First-principles data

When an O atom (bonded to 3 In and 1 Zn; 2.59 Å from the defect) at an O vacancy (charge 0; the missing O was bonded to 3 In; nearest metals In at 1.3 Å, In at 1.9 Å, In at 2.6 Å, In at 3.6 Å and Zn at 3.8 Å) in a-In–Ga–Zn–O with cation ratio In:Ga:Zn = 3:1:2 is calculated with LAK on r2SCAN geometries (remark: such values missed their lab check; a learned potential made the glass), the ¹⁷O quadrupolar coupling constant C_Q is -2.34 MHz. When the reaction Ru(CO)5* → Ru(CO)4* + CO* on Al-terminated RuAl(100) is calculated with rev-vdW-DF2, the ruthenium-carbon distance in the activated complex (bond being broken) is 2.49 angstrom, the ν<sub>imag</sub> of the transition state (magnitude, slab frozen) is 97 cm^-1, the q<sub>ads</sub>(TS), net Bader charge is -2.17 e and the zero-point vibrational energy correction to the forward reaction barrier is -0.03 eV. When a Ga dangling bond (backed by three N) with added F near the interface of SiO2 on the polar faces of Al0.25Ga0.75N (in the Al<sub>0.25</sub>Ga<sub>0.75</sub>N layer, 0.5 Å from its metal-polar (0001) boundary with SiO<sub>2</sub> (interface 1)) is calculated with r²SCAN (remark: one site in one model; the site was built around H, so may be tight; a lower structure may be missing; the passivant doesn't stay bonded at the defect; the defect moves or rebonds away from this site; not checked against measurements), the energy change upon passivation, with atoms supplied by or released as F<sub>2</sub> molecules and the Fermi energy at the center of the Al<sub>0.25</sub>Ga<sub>0.75</sub>N bandgap (negative when exothermic) is -4.56 eV and the passivation reaction energy (negative if exothermic) from HF, releasing 1/2 H2 (Fermi level at mid-gap of Al0.25Ga0.75N) is -1.74 eV. We ran ωB97M-V//ωB97X-D3(BJ) on dissociative electron attachment to gas-phase Ru(O<sub>2</sub>CH) giving Ru⁻ + O<sub>2</sub>CH (remark: not checked against measurements; an atom's spin-orbit lowering may be too small) and found that its reaction threshold energy from thermochemistry at 0 K is 3.07 eV. We ran r2SCAN+rVV10 on the band of the bend of OH bonded to Si (mixed with the Si-O stretch of OH bonded to Si; 3 modes per cell) at the reacting site after the step O-H* + O-HfCl3* → (O)2HfCl2* + HCl (earlier: HfCl4 binds at O-H and loses Cl as HCl) on amorphous SiO<sub>2</sub> slab bearing 4.1 OH per square nanometer of surface (simulation cell of 1.5 nm²) (remark: such values missed their lab check in r2SCAN+rVV10; one small patch, and a learned potential made the glass; the product may have lower forms; less sure, as it couples to atoms that were held) and found that its harmonic wave number of the lowest-energy mode in the band is 856 cm^-1, its harmonic wavenumber of the highest mode in the band is 898 cm^-1, its harmonic wavenumber ν̃ probed by a surface-normal electric field is 867 cm^-1 and its harmonic frequency for in-plane polarization is 883 cm^-1. When La1 Ru1 Si1 [P4/nmm] (crystal structure from r2SCAN) is calculated with r2SCAN+SOC + Boltzmann transport with a constant mean free path (remark: the same calculation in r2SCAN missed its lab check; a component's sign depends on the scattering that is assumed), the ordinary R<sub>H</sub> at 295 K (H ∥ a, low-field limit, negative if electron-like) is 0.335 ×10⁻¹⁰ m³/C, the low-field ordinary Hall coefficient R<sub>H</sub> at 295 K for B ∥ c is 2.52 ×10⁻¹⁰ m³/C and the direction-averaged initial slope dρ_H/dB of the ordinary Hall resistivity at 295 K (negative if electron-like) is 1.06 ×10⁻¹⁰ m³/C. When the reaction SiH2F* → SiH2* + F* on Si-terminated tetragonal MoSi2(112) is calculated with rev-vdW-DF2 (remark: this method missed its lab check), the intrinsic activation energy of the surface step, from the adsorbed reactant is 0.68 eV. When the gas-phase reaction Cd(NEt2)2 → Cd(NHEt)(NEt2) + C2H4 is calculated with transition-state theory on PBE0-D3(BJ) (remark: not checked against measurements; a lower saddle may have been missed), the log10 of the high-pressure-limit unimolecular rate constant k∞ in s⁻¹ at 200 °C is -13.6, the log10 of the high-pressure-limit unimolecular rate constant k∞ in s⁻¹ at 300 °C is -8.8 and the log10 of the high-pressure-limit unimolecular rate constant k∞ in s⁻¹ at 400 °C is -5.5. We ran RPBE on r2SCAN geometries on the Ga primary knock-on atom (PKA) in Ga1 N1 [P6<sub>3</sub>mc] (wurtzite-type, 192-atom supercell at 0 K, one trajectory with recoil energy 24.8 eV, recoil atom 4-fold coordinated by N, moving away from one bonding partner ~3° off their bond axis, 67° from head-on with a bonding partner, polar angle 72° from c, Ga atom 4.3 Å along the launch line and 1.3 Å off it) (remark: not checked against measurements) and found that its stored defect energy after relaxation is 11.42 eV. We ran r2SCAN+rVV10 on In and Lu co-doped wurtzite AlN (4.17% and 4.17% of cation sites, respectively) (no applied stress, one SQS realization with cell contents Al<sub>44</sub>In<sub>2</sub>Lu<sub>2</sub>N<sub>48</sub>, uniformly poled (one domain)) and found that its clamped-ion term e33^(0) is -0.47 C m⁻², its e33, ionic part is 2.03 C m⁻² and its frozen-ion elastic constant C33 is 452 GPa. When the calcium–tantalum neutral-atom pair in isolation (lowest-lying state found, measured from the free-atom dissociation limit) is calculated with scalar-relativistic CCSD(T) (remark: not checked against measurements), the interatomic potential at 0.9 Å is 225.0 eV. When an O atom (neighbours Ga at 1.90 Å (which has 5 O), In at 2.12 Å (5 O), In at 2.13 Å (6 O); 2.76 Å from the defect) at an O vacancy holding one H (charge +1; as H on metal; the missing O was bonded to 1 In and 2 Ga; nearest metals Ga at 1.8 Å, In at 2.2 Å, Ga at 2.3 Å, Ga at 3.4 Å and Ga at 3.7 Å) in amorphous In-Ga oxide (In:Ga = 1:5) is calculated with LAK on r2SCAN geometries (remark: such values missed their lab check; a learned potential made the glass), the ¹⁷O quadrupolar coupling constant C_Q is 3.12 MHz and the electric field gradient asymmetry parameter is 0.75. We ran r2SCAN+rVV10 on a free-standing (110) film of 5 cation layers cut from zinc blende (F-43m) AlN (indexed on a 4.4 × 4.4 × 4.4 Å cell, bare) (remark: the same calculation in HSE06 missed its lab check; the k-mesh can miss a band edge) and found that its IP (bulk VBM, average of both sides) is 6.59 eV. We ran rev-vdW-DF2 on the reaction Cu(C2H4)* → Cu* + C2H4* on Al-terminated θ-CuAl2(001) and found that its copper-carbon distance in the activated complex (bond being broken) is 2.76 angstrom, its ν<sub>imag</sub> of the transition state (magnitude, slab frozen) is 38 cm^-1, its q<sub>ads</sub>(TS), net Bader charge is -2.11 e and its zero-point vibrational energy correction to the forward reaction barrier is -0.05 eV. When off-center C_Al in Al1 Os1 [Pm-3m] is calculated with PBEsol (remark: not checked against measurements), the formation energy above that of the most favorable C site, at the Os-rich extreme where the formation energy of a native defect falls to zero is 0.95 eV, the formation energy above that of the most favorable C site, at the Al-rich extreme where the formation energy of a native defect falls to zero is 2.03 eV and the formation energy relative to the most stable C site, at the midpoint of the chemical potential range is 1.49 eV. We ran LDA on Mg and Zr co-doped wurtzite AlN (16.7% and 16.7% of cation sites, respectively) ((0001) film, -1% biaxial strain, one Al<sub>32</sub>Mg<sub>8</sub>Zr<sub>8</sub>N<sub>48</sub> SQS) (remark: not checked against measurements) and found that its low-frequency dielectric constant for E ⊥ c, clamped cell is 9.80 and its c-axis static dielectric constant, strain-clamped is 12.94.